Calculated properties

compound	symmetry	system	theory	result
intermetallic Zr$_6$ZnIn$_5$	#65	pair: In Zn	a learned potential, in random cells that it relaxed and DFT didn't	ordering energy by a learned potential, in cells that it relaxed and DFT didn't 2 meV per atom
La5B2O2N4	C2/m	-	r2SCAN, with independent particles	film's extinction coefficient k at 248 nm 0.93; film's refractive index n at 248 nm 2.44
DyCu4Zn2	I4/mmm	-	r2SCAN	density 9.06 g/cm³; energy above competing phases 12 meV/atom; states at Fermi level 0.45 per eV per atom
GaRuO$_4$ (gallium ruthenium oxide)	#14	-	r2SCAN	theoretical band gap 0.37 eV
LaMg2Ni9	R-3m	(10-14) surface	r2SCAN	surface energy 1.78 J/m²
Ca$_2$Ga$_4$Si$_5$O$_{18}$	#66	-	r2SCAN	magnetic moment 0.00 μB per atom
BaSi2-type strontium digermanide	-	-	r2SCAN+rVV10	density 4.85 g/cm³; energy above competing phases 24 meV/atom; cohesive energy 3.93 eV/atom
(210) Be$_2$Ge$_2$As$_3$P surface	#5	-	r2SCAN+rVV10	surface energy 1.17 J/m²
defect chalcopyrite ZnGa2Te4	I-4	-	Boltzmann equation in r2SCAN	ratio of the best direction's lattice thermal conductivity to the worst's at 300 K by the Boltzmann equation in r2SCAN 1.16; lattice thermal conductivity in its worst direction at 300 K by the Boltzmann equation in r2SCAN 5.43 W/(m K); mean width of the phonons, as a share of their frequency, in r2SCAN at 300 K 0.8 %; mean lattice thermal conductivity at 300 K by the Boltzmann equation in r2SCAN 5.71 W/(m K)
Ba$_5$Sb$_3$ (barium antimonide)	#193	treated as non-magnetic	r2SCAN	formation energy -1.23 eV per atom
rubidium difluoroiodate	#29	-	r2SCAN+rVV10	bulk modulus 26 GPa
Fe$_6$IrSi (iron iridium silicide)	#123	(111) slab	r2SCAN	surface energy 2.44 J/m²